DFT results

compound; space group; system; functional; remark; result
Al1 N2 O1 Ta1; P4mm, tetragonal; at 10 gigapascals; HLE17; doubtful; harmonic average of the effective mass of holes over crystal directions 1.325 m_e
KNaPH; P3m1; +3% uniaxial strain along [11-20]; DFT-r2SCAN; -; "harmonic average of the effective mass of holes over crystal directions 1.162 m_e; E_strain 2.482 meV/atom; σ_uniaxial (tensile > 0) 1.160 GPa"
Li1 Rh1 Sb1 Sc1; F-43m, cubic; -; r2SCAN+SOC; -; harmonic average of the effective mass of holes over crystal directions 0.331 m_e
O2 Si1; P6_222, hexagonal; under uniaxial strain of +1.6% in the [0001] direction, other dimensions fixed; DFT-PBEsol; doubtful; harmonic average of the effective mass of holes over crystal directions 2.592 m_e
In2 S8 Zn5; I-4m2, tetragonal; -0.8% strain applied along the [110] axis; DFT-PBEsol; -; "harmonic average of the effective mass of holes over crystal directions 0.477 m_e; E_strain 0.211 meV/atom; σ_uniaxial (tensile > 0) -0.345 GPa"
Ga2 Se1 Te3 Zn1; C2, monoclinic; -; DFT-r2SCAN; doubtful; harmonic average of the effective mass of holes over crystal directions 0.281 m_e
Sr4PbS5; I4/mmm; -; TASK; -; harmonic average of the effective mass of holes over crystal directions 0.297 m_e
Al5 As2 B1 N1 P3; Pm, monoclinic; -; DFT-r2SCAN; -; "harmonic average of the effective mass of holes over crystal directions 0.390 m_e; Voigt–Reuss–Hill shear modulus 57.84 GPa; Young's modulus (Voigt–Reuss–Hill average) 144.9 GPa; Hill-averaged Poisson ratio 0.253; longitudinal sound velocity vl (polycrystalline) 7.452 km/s"